Computed values

* Al5N2As3 (space group R3m): r2SCAN+SOC formation energy -0.57 eV per atom